- AgZnInSe3 (Cm), In on the Zn site (In_Zn): r²SCAN+rVV10 with HSE06 band edges E(1+/0) - E_VBM 0.94 eV, donor ionization energy (1+/0) 0.01 eV